{"compound": "gaseous SiF3(OPh)⁺", "system": "doublet, cation of: trifluoro(phenoxy)silane", "method": "ωB97X-D3(BJ)", "Hirshfeld spin population on the phenoxo ligand": 0.98}
{"compound": "gas-phase dissociative electron attachment e⁻ + Mo(NMe2) → Mo + NMe2⁻", "method": "B2GP-PLYP-D3(BJ)//ωB97X-D3(BJ)", "remark": "not checked against measurements", "thermochemical threshold energy at 0 K [eV]": 1.87}
{"compound": "Rh3W", "space_group": "P6_3/mmc, No. 194", "method": "PBEsol", "remark": "not checked against measurements", "product ρλ of resistivity and mean free path (constant mean free path, along a) [×10⁻¹⁶ Ω m²]": 11.2, "product ρλ of resistivity and mean free path (constant mean free path, along c) [×10⁻¹⁶ Ω m²]": 8.10, "product ρλ of resistivity and mean free path (constant mean free path, averaged over directions) [×10⁻¹⁶ Ω m²]": 9.94}
{"compound": "anatase polymorph of TiO2 with 1 O-site vacancy and substitution of 2 Ti by Dy per 12 formula units", "system": "relaxed to zero stress, lowest-energy configuration sampled, SG P1, axes as in ideal anatase, a ≤ b", "method": "LDA", "remark": "not checked against measurements; the anatase cell is partly reconstructed; includes local shifts around the defects", "mean polar displacement of Ti along a [Å]": 0.045, "mean polar displacement of Ti along b [Å]": 0.058, "mean polar displacement of Ti along c [Å]": 0.107, "ionic polarization from formal charges [μC/cm²]": 23.6}
{"compound": "the gas-phase dissociation SnCpMe3⁺ → SnMe3⁺ + Cp", "method": "ωB97M-V//ωB97X-D3(BJ)", "remark": "not checked against measurements", "dissociation energy at 0 K [eV]": 1.30}
{"compound": "the reaction BH2Cl* → BHCl* + H* on W(110)", "method": "rev-vdW-DF2", "remark": "not checked against measurements", "reaction energy (each species adsorbed separately) [eV]": -0.04}
{"compound": "the first transition state in the aqueous cleavage of the Si-O bond of Si(OH)3-OSi(OH)3 (a cluster model of SiO2) by H3PO4 with H3O⁺", "system": "3 further explicit waters, etchant at 1 mol/L, its parts already together, associative path; at this point: Si-O forms and H transfer", "method": "B3LYP-D4/C-PCM", "Si-O distance (bond to the leaving group) [Å]": 1.636, "magnitude of the imaginary frequency [cm-1]": 165, "Si-O distance (forming bond) [Å]": 2.244, "angle between the forming bond and the bond to the leaving group [degrees]": 84}
{"compound": "α-quartz SiO2", "space_group": "P3_221, No. 154", "system": "substitutional Cu impurity at the Si site (Cu_Si), charge +1, spin 2, about C2 symmetry, nucleus: O with 2 Si at 1.59 to 1.63 Å, 4.22 Å from the atom with the most spin, mean of 2 alike", "method": "HSE06", "remark": "a lower, rearranged state exists", "net p spin on the atom (in its PAW sphere) [electrons]": 0.035}
{"compound": "a-In-Ga-O (cation ratio In:Ga = 1:2)", "system": "Ga atom (neighbours O at 1.81, 1.84, 1.86 and 1.91 Å; nearest metal Ga at 2.71 Å; 3.41 Å from the defect) at an O vacancy (charge +2; the missing O was bonded to 1 In and 2 Ga; nearest metals Ga at 2.1 Å, In at 2.1 Å, Ga at 2.2 Å, Ga at 2.6 Å and Ga at 3.4 Å)", "method": "r2SCAN", "remark": "not checked against measurements; a learned potential made the glass; includes a lasting rearrangement of the glass; without the cell's charged background, about 0.2 eV higher per unit of positive charge; with the core hole its sign may differ", "initial-state Ga 1s binding-energy shift (relative to its element's mean in the defect-free film) [eV]": 0.39, "initial-state Ga 1s binding-energy shift (relative to the same atom without the defect) [eV]": 0.35}
{"compound": "the aqueous reaction HF + H10Si5 (SMILES [SiH2]1[SiH2][SiH2][SiH2][SiH2]1) → SiH2F(SiH2SiH2SiH2SiH3)", "system": "undissociated molecules at 1 mol/L in pure water, no explicit solvent", "method": "r2SCAN-D4/SMD//B3LYP-D4", "remark": "checked against only a few measurements; the continuum hydrates HF too weakly", "Gibbs energy of reaction at 25 °C [kJ/mol]": -79.7}
{"compound": "aqueous-phase Ti(NH2)3-NHTi(NH2)3", "system": "before any attack on the bond shown by the dash, its lowest tautomer has a proton moved", "method": "B3LYP-D4/C-PCM", "Ti-N distance (bond to the leaving group) [Å]": 1.759}
{"compound": "gaseous IrMe2⁺", "system": "cation of: dimethyliridium", "method": "ωB97M-V//ωB97X-D3(BJ)", "ground-state spin multiplicity": 3}